Simulation summary

orthorhombic Ba3H5Br (Cmcm) by r²SCAN => nearest neighbours (Ba–H) 2.60 Å, nearest neighbours (Ba–Br) 3.44 Å
hexagonal BaNi2Ga (P6_3/mmc) by r²SCAN => nearest neighbours (Ni–Ga) 2.43 Å, nearest neighbours (Ba–Ni) 2.99 Å
trigonal ScTi3Sn2N2 (P3m1) by r²SCAN => nearest neighbours (Ti–N) 2.11 Å, nearest neighbours (Sc–N) 2.19 Å, nearest neighbours (Ti–Sn) 2.92 Å
cubic Ta6NiAu (Pm-3) by r²SCAN => nearest neighbours (Ta–Ta) 2.54 Å, nearest neighbours (Ta–Ni) 2.87 Å, nearest neighbours (Ta–Au) 2.88 Å
orthorhombic Ca6MgAu2 (Immm) by r²SCAN => nearest neighbours (Mg–Au) 2.98 Å, nearest neighbours (Ca–Au) 2.99 Å, nearest neighbours (Ca–Mg) 3.44 Å
orthorhombic ScCoRu (Imma) by r²SCAN => nearest neighbours (Co–Ru) 2.51 Å, nearest neighbours (Sc–Ru) 2.89 Å
hexagonal CaLaPd2Pt6B2 (P6/mmm) by r²SCAN => nearest neighbours (Pt–B) 2.20 Å, nearest neighbours (Pd–Pt) 2.78 Å, nearest neighbours (La–Pt) 3.14 Å, nearest neighbours (Ca–Pd) 3.17 Å
orthorhombic La3Pd4 (Cmcm) by r²SCAN => nearest neighbours (Pd–Pd) 2.86 Å, nearest neighbours (La–Pd) 2.96 Å